{"formula": "rhombohedral LaCuO3", "case": "Pb(Cu) defect, 1 in 8", "xc": "WC", "density of states within about 0.4 eV of the Fermi level [states/eV per atom]": 0.282}
{"formula": "Fr2TlTaO4", "sg": "Imm2", "xc": "DFT-PBEsol", "mean electronic relative permittivity": 3.669, "long-wavelength refractive index (mean over directions)": 1.915}
{"formula": "CsLiPbSe2", "sg": "C2/m", "case": "(010) surface plane, 9.0 Å film", "xc": "DFT-PBEsol", "electron affinity [eV]": 1.74}
{"formula": "Ni2AuIn2", "sg": "P4/mbm", "case": "(100) surface, 13.7 Å film", "xc": "r2SCAN+rVV10", "density of states within about 0.2 eV of the Fermi level [states/eV per atom]": 0.529}